Calculated properties

crystal	space group	case	theory	result
VSnS4	-	sheet, -2% uniaxial strain in its plane, at right angles to a shortest lattice vector	PBE	density of states within about 0.2 eV of the Fermi level 0.404 states/eV per atom; spin polarisation near the Fermi level 67.52 %; largest spin moment on one atom 0.774 μB
Sn₂SSe₃	P3m1, trigonal	at the lattice parameters of W₂SSe₃	PBE+D3(BJ)	density of states within about 0.2 eV of the Fermi level 0.515 states/eV per atom
Ti₅CN₄	I4/m, tetragonal	-	PBE	density of states within about 0.2 eV of the Fermi level 0.398 states/eV per atom
WMo₃	P2/m, monoclinic	uniaxially strained by +4.5% along [100]	rVV10	density of states within about 0.2 eV of the Fermi level 0.595 states/eV per atom; mean Fermi velocity 6.504 10⁵ m/s; energy relative to the unstrained cell 26.34 meV/atom; uniaxial stress, positive in tension 11.35 GPa
KCu3MnS4	P-43m	+1.5% biaxial strain in the (001) plane	LDA	density of states within about 0.2 eV of the Fermi level 0.529 states/eV per atom; spin polarisation near the Fermi level 100 %; largest spin moment on one atom 2.876 μB
Pb₂GeSn	R3m, rhombohedral	-	LDA	density of states within about 0.2 eV of the Fermi level 0.207 states/eV per atom; mean Fermi velocity 6.800 10⁵ m/s
SrCaCu₂O₄	P4/mmm, tetragonal	(001) plane strained biaxially by -0.5%	PW91	density of states within about 0.2 eV of the Fermi level 0.175 states/eV per atom
C49 hafnium disilicide	-	-	PBEsol	density of states within about 0.2 eV of the Fermi level 0.226 states/eV per atom